Task: estimate the r²SCAN result for AuCrGeSe3 (space group Cmcm).
Answer: electric field gradient V_zz at Au -35.8 ×10²¹ V/m², asymmetry parameter η of the Au EFG tensor 0.12, size of the Au NMR quadrupolar coupling C_Q 473 MHz and max. NQR freq. (Au) 237 MHz

Task: estimate the r2SCAN+rVV10 result for HgInCl (space group I4/mmm).
Answer: electric field gradient V_zz at Hg 17.5 ×10²¹ V/m², asymmetry parameter η of the Hg EFG tensor 0.00, size of the Hg NMR quadrupolar coupling C_Q 164 MHz and max. NQR freq. (Hg) 81.9 MHz

Task: estimate the r²SCAN result for Au4Al (space group I4/m).
Answer: electric field gradient V_zz at Au 2.80 ×10²¹ V/m², asymmetry parameter η of the Au EFG tensor 0.93, size of the Au NMR quadrupolar coupling C_Q 37.1 MHz and max. NQR freq. (Au) 21.0 MHz

Task: estimate the r²SCAN result for Au2Sb3 (space group R-3m).
Answer: electric field gradient V_zz at Au 3.39 ×10²¹ V/m², asymmetry parameter η of the Au EFG tensor 0.00, size of the Au NMR quadrupolar coupling C_Q 44.9 MHz and max. NQR freq. (Au) 22.4 MHz

Task: estimate the r²SCAN result for SrIrIO6 (space group P312).
Answer: electric field gradient V_zz at Ir 3.09 ×10²¹ V/m² and asymmetry parameter η of the Ir EFG tensor 0.00

Q: What does r²SCAN give for Ca4Ag5Au2 (space group P2/m)?
A: The electric field gradient V_zz at Au is 24.8 ×10²¹ V/m², the asymmetry parameter η of the Au EFG tensor is 0.27, the size of the Au NMR quadrupolar coupling C_Q is 328 MHz and the max. NQR freq. (Au) is 166 MHz.

Task: estimate the r²SCAN result for Ir2CrGe (space group I4/mmm).
Answer: electric field gradient V_zz at Ir 11.3 ×10²¹ V/m², asymmetry parameter η of the Ir EFG tensor 0.00, size of the Ir NMR quadrupolar coupling C_Q 223 MHz and max. NQR freq. (Ir) 111 MHz

Q: What does r²SCAN give for La2IrCu3 (space group Fmmm)?
A: The electric field gradient V_zz at Ir is 20.7 ×10²¹ V/m², the asymmetry parameter η of the Ir EFG tensor is 0.76, the size of the Ir NMR quadrupolar coupling C_Q is 408 MHz and the max. NQR freq. (Ir) is 223 MHz.

Task: estimate the r²SCAN result for SmIr2B2 (space group Fddd).
Answer: electric field gradient V_zz at Ir 22.4 ×10²¹ V/m², asymmetry parameter η of the Ir EFG tensor 0.29, size of the Ir NMR quadrupolar coupling C_Q 442 MHz and max. NQR freq. (Ir) 224 MHz

Task: estimate the r²SCAN result for Sc2IrCuGa4 (space group Amm2).
Answer: electric field gradient V_zz at Ir 12.6 ×10²¹ V/m², asymmetry parameter η of the Ir EFG tensor 0.18, size of the Ir NMR quadrupolar coupling C_Q 248 MHz and max. NQR freq. (Ir) 125 MHz

Q: What does r²SCAN give for La4IrAu2 (space group C2/m)?
A: The electric field gradient V_zz at Ir is 20.6 ×10²¹ V/m², the asymmetry parameter η of the Ir EFG tensor is 0.28, the size of the Ir NMR quadrupolar coupling C_Q is 406 MHz, the max. NQR freq. (Ir) is 206 MHz, the electric field gradient V_zz at Au is 25.6 ×10²¹ V/m² and the asymmetry parameter η of the Au EFG tensor is 0.54.

Task: estimate the r²SCAN result for AuTaS3 (space group Pnma).
Answer: electric field gradient V_zz at Au -15.7 ×10²¹ V/m², asymmetry parameter η of the Au EFG tensor 0.37, size of the Au NMR quadrupolar coupling C_Q 208 MHz, max. NQR freq. (Au) 106 MHz and asymmetry parameter η of the Ta EFG tensor 0.27

Q: What does r2SCAN+rVV10 give for NiAuBi4 (space group C2/c)?
A: The electric field gradient V_zz at Au is 11.3 ×10²¹ V/m² and the asymmetry parameter η of the Au EFG tensor is 0.39.

Task: estimate the r2SCAN+rVV10 result for Rb2HgZn2Br6 (space group P-1).
Answer: electric field gradient V_zz at Hg -7.11 ×10²¹ V/m² and asymmetry parameter η of the Hg EFG tensor 0.62

Q: What does r²SCAN give for Ti5PtZn4 (space group P4/mmm)?
A: The electric field gradient V_zz at Pt is -20.9 ×10²¹ V/m² and the asymmetry parameter η of the Pt EFG tensor is 0.23.

Task: estimate the r²SCAN result for Ca2IrC (space group P4/mmm).
Answer: electric field gradient V_zz at Ir -88.8 ×10²¹ V/m² and asymmetry parameter η of the Ir EFG tensor 0.00

Task: estimate the r²SCAN result for Fe3NiIr4 (space group I4/mmm).
Answer: electric field gradient V_zz at Ir 11.3 ×10²¹ V/m² and asymmetry parameter η of the Ir EFG tensor 0.40

Task: estimate the r²SCAN result for SrAuGa2Sn (space group Imm2).
Answer: electric field gradient V_zz at Au -11.9 ×10²¹ V/m² and asymmetry parameter η of the Au EFG tensor 0.64

Q: What does r²SCAN give for YIr3Al2 (space group P6/mmm)?
A: The electric field gradient V_zz at Ir is 23.6 ×10²¹ V/m², the asymmetry parameter η of the Ir EFG tensor is 0.78, the size of the Ir NMR quadrupolar coupling C_Q is 466 MHz and the max. NQR freq. (Ir) is 256 MHz.

Q: What does r²SCAN give for Sc4Pt2AgAu (space group R-3m)?
A: The electric field gradient V_zz at Pt is 0.60 ×10²¹ V/m², the asymmetry parameter η of the Pt EFG tensor is 0.00, the electric field gradient V_zz at Au is 1.42 ×10²¹ V/m² and the asymmetry parameter η of the Au EFG tensor is 0.00.

Q: What does r²SCAN give for Ba8IrPtAu2 (space group P2/m)?
A: The electric field gradient V_zz at Ir is -5.87 ×10²¹ V/m², the asymmetry parameter η of the Ir EFG tensor is 0.05, the size of the Ir NMR quadrupolar coupling C_Q is 116 MHz, the max. NQR freq. (Ir) is 57.9 MHz, the electric field gradient V_zz at Pt is -9.09 ×10²¹ V/m² and the asymmetry parameter η of the Pt EFG tensor is 0.33.

Task: estimate the r²SCAN result for Mg3Au2 (space group I4/mmm).
Answer: electric field gradient V_zz at Au -5.96 ×10²¹ V/m², asymmetry parameter η of the Au EFG tensor 0.00, size of the Au NMR quadrupolar coupling C_Q 78.9 MHz and max. NQR freq. (Au) 39.4 MHz

Q: What does r²SCAN give for Ca4AuInN2 (space group Amm2)?
A: The electric field gradient V_zz at Au is -34.7 ×10²¹ V/m², the asymmetry parameter η of the Au EFG tensor is 0.26, the size of the Au NMR quadrupolar coupling C_Q is 459 MHz and the max. NQR freq. (Au) is 232 MHz.

Task: estimate the r²SCAN result for Ca3PdPt6B2 (space group R-3m).
Answer: electric field gradient V_zz at B -0.30 ×10²¹ V/m², size of the B NMR quadrupolar coupling C_Q 0.295 MHz and max. NQR freq. (B) 0.147 MHz

Task: estimate the r²SCAN result for PtAg5 (space group Cm).
Answer: electric field gradient V_zz at Pt -8.07 ×10²¹ V/m² and asymmetry parameter η of the Pt EFG tensor 0.30

Task: estimate the r²SCAN result for Ni14IrGa (space group Amm2).
Answer: electric field gradient V_zz at Ir 5.19 ×10²¹ V/m², asymmetry parameter η of the Ir EFG tensor 0.28, size of the Ir NMR quadrupolar coupling C_Q 102 MHz and max. NQR freq. (Ir) 51.9 MHz

Task: estimate the r²SCAN result for Sc5PtAg4 (space group P4/mmm).
Answer: electric field gradient V_zz at Pt -5.66 ×10²¹ V/m² and asymmetry parameter η of the Pt EFG tensor 0.00

Task: estimate the r2SCAN+rVV10 result for K2Na2HgP2 (space group R-3m).
Answer: electric field gradient V_zz at Hg -76.8 ×10²¹ V/m², asymmetry parameter η of the Hg EFG tensor 0.00, size of the Hg NMR quadrupolar coupling C_Q 719 MHz and max. NQR freq. (Hg) 359 MHz

Q: What does r²SCAN give for DyPt2Ge2 (space group I4/mmm)?
A: The electric field gradient V_zz at Pt is -1.19 ×10²¹ V/m² and the asymmetry parameter η of the Pt EFG tensor is 0.00.

Task: estimate the r²SCAN result for CaIr4Ge6 (space group I-42m).
Answer: electric field gradient V_zz at Ir 9.67 ×10²¹ V/m² and asymmetry parameter η of the Ir EFG tensor 0.17

Task: estimate the r²SCAN result for Nb4AuInC2 (space group P-6m2).
Answer: electric field gradient V_zz at C 0.01 ×10²¹ V/m²

Q: What does r2SCAN+rVV10 give for Ba4Pt (space group Cmce)?
A: The electric field gradient V_zz at Pt is 8.77 ×10²¹ V/m² and the asymmetry parameter η of the Pt EFG tensor is 0.63.